Calculated properties

With r2SCAN meta-GGA, we obtain for Ac₂NPo (P4/nmm) a crystallographic density D_x of 9.15 g cm⁻³, an atomisation energy per atom of 4.93 eV atom⁻¹ and a DOS(E_F) of 0.493 per eV per atom.

Calculations on intermetallic Co₅Au₂Al₆ (I4/mmm) with r2SCAN meta-GGA yield a crystallographic density D_x of 8.64 g cm⁻³, a decomposition energy (negative if stable) of 22 meV atom⁻¹, an atomisation energy per atom of 4.47 eV atom⁻¹ and a DOS(E_F) of 0.27 per eV per atom.

Calculations on the zinc tantalum oxide Zn₃Ta₂O₈ (C2/c) with r2SCAN meta-GGA yield a crystallographic density D_x of 7.16 g cm⁻³, a decomposition energy (negative if stable) of -1 meV atom⁻¹ and an atomisation energy per atom of 5.75 eV atom⁻¹.

Calculations on NiSn3 (Cmce) with r2SCAN meta-GGA yield a crystallographic density D_x of 8.09 g cm⁻³, a decomposition energy (negative if stable) of 85 meV atom⁻¹, an atomisation energy per atom of 3.63 eV atom⁻¹ and a DOS(E_F) of 0.36 per eV per atom.

With r2SCAN+rVV10, we obtain for Ca₆N₂Te₃ (R3̄c) a crystallographic density D_x of 4.00 g cm⁻³, a decomposition energy (negative if stable) of -76 meV atom⁻¹ and an atomisation energy per atom of 4.34 eV atom⁻¹.

Calculations on Tl2CuTaTe4 (C2/c) with r2SCAN+rVV10 yield a crystallographic density D_x of 7.45 g cm⁻³, a decomposition energy (negative if stable) of 36 meV atom⁻¹ and an atomisation energy per atom of 3.67 eV atom⁻¹.

With r2SCAN meta-GGA, we obtain for the zirconium aluminum silicide ZrAl₂Si (Pmma) a crystallographic density D_x of 4.20 g cm⁻³, a decomposition energy (negative if stable) of 120 meV atom⁻¹, an atomisation energy per atom of 4.78 eV atom⁻¹ and a DOS(E_F) of 0.37 per eV per atom.

With r2SCAN+rVV10, we obtain for realgar (As₄S₄) (P2₁/c) a crystallographic density D_x of 3.60 g cm⁻³, a decomposition energy (negative if stable) of 22 meV atom⁻¹ and an atomisation energy per atom of 3.21 eV atom⁻¹. In experiments on As4S4 (P21/c), the density is 3.56 g/cm³ (realgar, 298 K).

With r2SCAN meta-GGA, we obtain for the lithium zinc tin sulfide Li₂ZnSnS₃ (R3m) a crystallographic density D_x of 3.50 g cm⁻³ and an atomisation energy per atom of 3.38 eV atom⁻¹.

With r2SCAN meta-GGA, we obtain for NaLiHfN2 (P3m1) a crystallographic density D_x of 6.48 g cm⁻³ and an atomisation energy per atom of 4.85 eV atom⁻¹.

With r2SCAN meta-GGA, we obtain for the niobium vanadium silicide Nb₄VSi₃ (I4/mcm) a crystallographic density D_x of 6.87 g cm⁻³, a decomposition energy (negative if stable) of 10 meV atom⁻¹, an atomisation energy per atom of 6.26 eV atom⁻¹ and a DOS(E_F) of 0.41 per eV per atom.

Calculations on Cr₁₅Mo₂V₁₂Nb₁₈CsSi₈Te₂ (P6̄m2) with r2SCAN meta-GGA yield a crystallographic density D_x of 7.13 g cm⁻³, a decomposition energy (negative if stable) of 139 meV atom⁻¹, an atomisation energy per atom of 5.03 eV atom⁻¹ and a DOS(E_F) of 0.55 per eV per atom.